L12-ordered Au3Cu, neutral Au vacancy, 32-site supercell by GGA-PBEsol → density of states within about 0.4 eV of the Fermi level 0.279 states/eV per atom
rhombohedral CoNiO2 (R-3m), substitutional Sb impurity at the Ni site, substitution level 1/7 by GGA-PBEsol → density of states within about 0.4 eV of the Fermi level 0.706 states/eV per atom, spin polarisation near the Fermi level -56.25 %, net spin moment of the cell 8.153 μB, largest spin moment on one atom 2.278 μB
monoclinic Ti6CP5 (P2/m), substitutional O impurity at the P site (site 2 of 3), 20% O substitution by GGA-PBE → density of states within about 0.4 eV of the Fermi level 0.575 states/eV per atom
Ti8CN3 (Cmmm), O substituting for N (site 2 of 2), 1 in 6 by GGA-PBEsol → density of states within about 0.4 eV of the Fermi level 0.523 states/eV per atom
tetragonal TiHfCN (I-4m2), substitutional Bi impurity at the Ti site, substitution level 1/8 by GGA-PBEsol → density of states within about 0.4 eV of the Fermi level 0.267 states/eV per atom
tetragonal Fe2Co3Ni3 (P4mm), substitutional Zn impurity at the Ni site (next to 4 Co, 4 Fe and 4 Ni), 16.7% Zn substitution by GGA-PBEsol → density of states within about 0.4 eV of the Fermi level 0.912 states/eV per atom, spin polarisation near the Fermi level -44.24 %, net spin moment of the cell 22.59 μB, largest spin moment on one atom 2.646 μB
monoclinic Ir2PtNiSi4 (Pm) by r²SCAN → density of states within about 0.4 eV of the Fermi level 0.221 states/eV per atom
monoclinic Ni3Sb4 (C2/m) by WC → density of states within about 0.4 eV of the Fermi level 0.531 states/eV per atom